First-principles data

layered hexagonal (held flat) AlN with Zn on 8.33% of the cation sites and Ta on 4.17% of the cation sites, stress-free, one quasi-random Al42Zn4Ta2N48 cell
functional: r2SCAN+rVV10
effective coordination number of Al: 4.6
mean bond length at Al sites: 1.946 Å
effective coordination number of Zn: 4.6
mean bond length at Zn sites: 2.067 Å
effective coordination number of Ta: 4.7
mean bond length at Ta sites: 1.991 Å

interstitial Si in the Rh(111) subsurface, energetically most favourable site 2.15–4.3 Å into the slab, at 1.8 Si atoms per square nanometre
functional: r2SCAN+rVV10 on rescaled rev-vdW-DF2 geometries
remark: the same calculation in rev-vdW-DF2 missed its lab check on pure metals; the slab may have a lower magnetic state; metastable, as a structure with a displaced host atom lies lower
absorption energy (Si taken from solid Si, negative if exothermic): 1.60 eV
energy relative to adsorbed Si: 2.92 eV

the gas-phase ion-pair formation e⁻ + Re(NH2) → Re⁺ + NH2⁻ + e⁻
functional: CCSD(T)//ωB97X-D3(BJ)
remark: not checked against measurements
thermochemical threshold Eth(0 K): 9.48 eV

amorphous In-Ga-Zn oxide (In:Ga:Zn = 5:1:3), O atom (of those within 4 Å) whose 1s level changes most at interstitial H (charge -1)
functional: HSE06 on r2SCAN geometries
remark: such values missed their lab check; a learned potential made the glass; some sites include a lasting rearrangement of the glass; most sites probably have a lower form
average magnitude of C_Q = e²qQ/h for ¹⁷O across 16 sites: 3.42 MHz
smallest absolute ¹⁷O NQCC (C_Q) of 16 oxygen sites: 0.91 MHz
unsigned ¹⁷O QCC (C_Q), max. over 16 sites: 5.95 MHz
SD (1σ) of abs(C_Q) for ¹⁷O over 16 sites: 1.75 MHz
mean absolute nuclear quadrupole coupling constant C_Q of oxygen-17 across the 3 sites bonded to 2 indium and 2 zinc neighbours: 2.29 MHz
size of the quadrupole coupling C_Q of ¹⁷O (mean over the 3 sites where it's bonded to 4 In): 2.54 MHz

gaseous Si4O4Cl8 (SMILES Cl[Si]1(Cl)O[Si](Cl)(Cl)O[Si](Cl)(Cl)O[Si](Cl)(Cl)O1), from the crystal with space group P-1, 1 formula unit per primitive cell
functional: rev-vdW-DF2
permanent electric dipole moment (μ): 0.06 D
lowest harmonic vibrational frequency: 1 1/cm
mean Si-Cl bond length: 2.027 Å
mean Si-O bond length: 1.628 Å

pseudomorphic Ru film on Nb(110)
functional: PBEsol
remark: the same calculation in r2SCAN+rVV10 missed its lab check on wetting
energy change per atom on transferring metal from its unstrained bulk to monolayer 1 (negative when it wets): 0.17 eV
formation energy per atom of monolayer 2 relative to the unstrained bulk metal: 0.78 eV
formation energy per atom of monolayer 3 relative to the unstrained bulk metal: 0.44 eV
Δγ = (EML/sub − E_sub − N E_bulk)/A: 0.37 J/m2
average energy per atom to desorb the whole first monolayer as free atoms: 7.59 eV
energy per film atom to move the first monolayer from on top of the substrate to just below its top layer: -0.16 eV

CuAu-type GaInAs2, interstitial carbon (C_i) diffusion, an ordered alloy, path: the lowest for long-range travel within one plane, charge +2
functional: r2SCAN
remark: a rival form or path lies close; not checked against measurements
Em(ΔV/V0 = -1.5%, hydrostatic strain): 0.975 eV
Em(ΔV/V0 = +1.5%, hydrostatic strain): 0.931 eV
Em at -2% biaxial (001) in-plane strain: 0.913 eV
Em at +2% biaxial (001) in-plane strain: 0.997 eV
lowest migration barrier over all orientations with uniaxial stress along tetragonal [100] giving -1% strain: 0.898 eV
lowest migration barrier over all orientations with uniaxial stress along tetragonal [100] giving +1% strain: 0.920 eV

single Ir atom on freestanding 1H-MoS2 monolayer with one S vacancy in the top S layer
functional: RPBE on r2SCAN+rVV10 geometries
remark: the same calculation in r2SCAN+rVV10 missed its lab check
adsorption energy at the most stable site, relative to the isolated atom (positive = bound): 4.39 eV
penetration transition-state energy vs. free atom: -0.03 eV
energy at the most stable site relative to an adatom on the pristine sheet: -1.95 eV
relative energy of the pass-through transition state (zero: adatom on pristine sheet): 2.41 eV

HCO(ads) → CO(ads) + H(ads) on Si-terminated NiSi2(111)
functional: RPBE//rev-vdW-DF2
remark: not checked against measurements
energy change of the surface reaction, each species adsorbed on its own: 0.24 eV

the reaction CH2OH* → HCHO* + H* on Ru/Si-terminated CsCl-type RuSi(110)
functional: harmonic transition-state theory on r2SCAN+rVV10//rev-vdW-DF2
remark: the same calculation in rev-vdW-DF2 missed its lab check on barriers
log10 of the forward rate constant in s⁻¹ at 200 °C: 6.2
log10 of the forward rate constant in s⁻¹ at 300 °C: 7.3
log10 of the forward rate constant in s⁻¹ at 400 °C: 8.1
log10 kb (s⁻¹ per site, unit coverages) at 300 °C: 5.1

polar orthorhombic (Pca21) ZrO2 with Y on 6.25% of the cation sites and compensating vacancies on 1.56% of the O sites, biaxially strained (+2%) (111) film, one Zr30Y2O63 special quasi-random supercell, monodomain state, direction 1 the long axis and direction 3 the polar axis, with P measured from fluorite
functional: r2SCAN
remark: not checked against measurements
C11: 253 GPa
C22: 353 GPa
C33: 358 GPa
C23: 108 GPa
C13: 67 GPa
C12: 87 GPa

amorphous-phase Al2Ca, melt-and-quench method
functional: LDA on PBEsol geometries
remark: a learned potential made the glass
DOS at EF: 0.49 states/(eV atom)
energy above the Fd-3m crystal: 0.209 eV/atom

self-trapped holes (a peroxide at charge +2) in amorphous In-Zn oxide (In:Zn = 2:1), on atoms within a few Å of an O site at the top of the valence band, originally bonded to Zn at 1.89 Å, Zn at 1.90 Å, Zn at 1.94 Å, Zn at 2.02 Å
functional: r2SCAN
remark: a learned potential made the glass; not checked against measurements, and a related check on crystals missed; a single hole may be bound too weakly; one site in one model; includes a lasting rearrangement of the glass; a lower form of another sort isn't counted; the holes would rather be in the valence band
donor ionization energy (1+/0): 1.37 eV
(1+/0) charge transition level above the VBM: -0.49 eV

2H-MoTe2 (monolayer, free-standing), defect: SH_Te
functional: dielectric-dependent range-separated hybrid r2SCAN
remark: the defect holds the carrier little better than the perfect sheet does; such values missed their lab check
(1-/2-) charge transition level above the VBM: 2.18 eV
(1-/2-) charge transition level below the CBM: -0.28 eV
defect level ε(-1/-2) with respect to the vacuum level: -3.22 eV

near-interface C dangling bond backed by three Si, SiO2 on the polar faces of 4H-SiC, model 2, at a depth of 1.0 Å in 4H-SiC, measured from interface 2 between its C face (000-1) and SiO2
functional: TASK
remark: one site in one model; one charge is only metastable; the same calculation in HSE06 failed its lab check
+1/0 trap level above the valence band edge of 4H-SiC: -0.38 eV

a free-standing (100) film of 8 cation layers cut from polar orthorhombic (Pca21) ZrO2, polar axis c, with 2 H2O taken up on each face per 26 Å² cell
functional: one-shot HSE06 on r2SCAN+rVV10 orbitals and geometries
remark: not checked against measurements; sensitive to the arrangement of H; the k-mesh can miss a band edge
average bulk-based EA of the two surfaces: 1.44 eV